Simulation summary

[r²SCAN+rVV10] tetragonal BiLaOS₂: volumetric mass density = 6.26 g/cc, ΔE vs. competing phases = -5 meV/atom, E_coh = 5.12 eV atom⁻¹
[r²SCAN+rVV10] RuMgSb [P4/nmm, No. 129]: volumetric mass density = 7.07 g/cc, ΔE vs. competing phases = -27 meV/atom, E_coh = 4.12 eV atom⁻¹, Fermi-level density of states = 0.61 per eV per atom
[r²SCAN+rVV10] Cu₃NaSe₂ [C2/m, No. 12]: volumetric mass density = 5.78 g/cc, ΔE vs. competing phases = 33 meV/atom, E_coh = 3.59 eV atom⁻¹
[DFT-r2SCAN] Ni₄YGe₂ [P4₂/mnm, No. 136]: volumetric mass density = 7.99 g/cc, ΔE vs. competing phases = 28 meV/atom, E_coh = 4.87 eV atom⁻¹, Fermi-level density of states = 0.82 per eV per atom
[DFT-r2SCAN] Ag₂Pm₃ [P4/mmm, No. 123]: volumetric mass density = 7.87 g/cc, ΔE vs. competing phases = 10 meV/atom, Fermi-level density of states = 0.88 per eV per atom
[r²SCAN+U] double perovskite FeCa₂SbO₆: volumetric mass density = 5.03 g/cc, ΔE vs. competing phases = -19 meV/atom
[DFT-r2SCAN] Ir₂PmP₂ [P4/nmm, No. 129]: volumetric mass density = 11.93 g/cc, ΔE vs. competing phases = 28 meV/atom, Fermi-level density of states = 0.31 per eV per atom
[rev-vdW-DF2] InGeTe [R3̄m, No. 166]: volumetric mass density = 5.51 g/cc, ΔE vs. competing phases = 32 meV/atom, Fermi-level density of states = 0.03 per eV per atom
[DFT-r2SCAN] AlTa₃C [Cmcm, No. 63]: volumetric mass density = 13.08 g/cc, E_coh = 7.53 eV atom⁻¹, Fermi-level density of states = 0.344 per eV per atom
[DFT-r2SCAN] GaMnRh₂ [Fm3̄m, No. 225]: volumetric mass density = 10.03 g/cc, ΔE vs. competing phases = -35 meV/atom, Fermi-level density of states = 0.32 per eV per atom
[DFT-r2SCAN] NbTaBa₃O₇ [I4mm, No. 107]: volumetric mass density = 7.31 g/cc, ΔE vs. competing phases = 25 meV/atom, E_coh = 6.43 eV atom⁻¹, Fermi-level density of states = 0.22 per eV per atom
[r²SCAN+rVV10] CdSc2Se4 [Fd-3m]: volumetric mass density = 4.86 g/cc, ΔE vs. competing phases = -3 meV/atom, E_coh = 4.55 eV atom⁻¹
[DFT-r2SCAN] KLu2CuS4 [Cmcm]: volumetric mass density = 5.57 g/cc, ΔE vs. competing phases = -13 meV/atom, E_coh = 5.02 eV atom⁻¹
[revTPSS] hexagonal Pd₂Ge: volumetric mass density = 10.80 g/cc, Fermi-level density of states = 0.22 per eV per atom; vs experiment: density = 10.69 g/cm³ (Fe2P type, X-ray density)
[DFT-r2SCAN] ZrNb3In2C2 [P3m1]: volumetric mass density = 7.91 g/cc, ΔE vs. competing phases = 13 meV/atom, E_coh = 6.22 eV atom⁻¹, Fermi-level density of states = 0.33 per eV per atom
[r²SCAN+rVV10] Ga₅CoHf [P4/mmm, No. 123]: volumetric mass density = 8.98 g/cc, ΔE vs. competing phases = -20 meV/atom, E_coh = 4.20 eV atom⁻¹, Fermi-level density of states = 0.32 per eV per atom
[DFT-r2SCAN] Ta₂SrBaO₇ [Immm, No. 71]: volumetric mass density = 7.31 g/cc, ΔE vs. competing phases = -12 meV/atom, E_coh = 6.93 eV atom⁻¹
[r²SCAN+rVV10] In₃Bi₂S₇ [C2/m, No. 12]: volumetric mass density = 5.55 g/cc, ΔE vs. competing phases = 70 meV/atom, E_coh = 3.44 eV atom⁻¹
[DFT-r2SCAN] π-phase Al₉FeMg₃Si₅: volumetric mass density = 2.89 g/cc, ΔE vs. competing phases = 32 meV/atom, E_coh = 3.71 eV atom⁻¹, Fermi-level density of states = 0.21 per eV per atom
[DFT-r2SCAN] In₂PdSr [Cmcm, No. 63]: volumetric mass density = 7.12 g/cc, ΔE vs. competing phases = -27 meV/atom, E_coh = 3.37 eV atom⁻¹, Fermi-level density of states = 0.40 per eV per atom
[DFT-r2SCAN] Al₅Ag₃Ba [Cmcm, No. 63]: volumetric mass density = 5.26 g/cc, ΔE vs. competing phases = 14 meV/atom, E_coh = 3.37 eV atom⁻¹, Fermi-level density of states = 0.32 per eV per atom
[r²SCAN+rVV10] In₂Bi₂Se₅ [P3̄m1, No. 164]: volumetric mass density = 6.55 g/cc, ΔE vs. competing phases = 14 meV/atom, E_coh = 3.18 eV atom⁻¹
[DFT-r2SCAN] NaAuPb2 [Cmcm]: volumetric mass density = 9.73 g/cc, ΔE vs. competing phases = -22 meV/atom, E_coh = 2.79 eV atom⁻¹, Fermi-level density of states = 0.35 per eV per atom
[DFT-r2SCAN] alpha-Dy: volumetric mass density = 8.33 g/cc, Fermi-level density of states = 0.87 per eV per atom; vs experiment: density = 8.53 g/cm³ (hexagonal, 293 K)
[DFT-r2SCAN] HfS [Fm3̄m, No. 225]: volumetric mass density = 10.25 g/cc, E_coh = 5.90 eV atom⁻¹, Fermi-level density of states = 0.579 per eV per atom
[DFT-r2SCAN] Ir₃Y₅ [P4/ncc, No. 130]: volumetric mass density = 8.97 g/cc, ΔE vs. competing phases = -34 meV/atom, E_coh = 6.08 eV atom⁻¹, Fermi-level density of states = 0.64 per eV per atom
[DFT-r2SCAN] Al₆MoZr [P4/mmm, No. 123]: volumetric mass density = 4.52 g/cc, ΔE vs. competing phases = 27 meV/atom, E_coh = 4.52 eV atom⁻¹, Fermi-level density of states = 0.29 per eV per atom
[DFT-PBEsol] Ni₅CaSi₃ [Pnma, No. 62]: volumetric mass density = 6.07 g/cc, ΔE vs. competing phases = -2 meV/atom, Fermi-level density of states = 0.47 per eV per atom
[r²SCAN+rVV10] BeZn₂O₃ [Cmc2₁, No. 36]: volumetric mass density = 5.33 g/cc, ΔE vs. competing phases = 17 meV/atom, E_coh = 4.73 eV atom⁻¹
[DFT-r2SCAN] Ir₇Ru₃ [C2/m, No. 12]: volumetric mass density = 19.59 g/cc, ΔE vs. competing phases = 4 meV/atom, E_coh = 6.89 eV atom⁻¹, Fermi-level density of states = 0.82 per eV per atom
[DFT-r2SCAN] Pd₃Ba₅ [C2/m, No. 12]: volumetric mass density = 5.67 g/cc, ΔE vs. competing phases = 48 meV/atom, E_coh = 3.25 eV atom⁻¹, Fermi-level density of states = 0.62 per eV per atom
[DFT-r2SCAN] In7AlAs8 [F-43m]: volumetric mass density = 5.35 g/cc, ΔE vs. competing phases = 10 meV/atom, E_coh = 3.12 eV atom⁻¹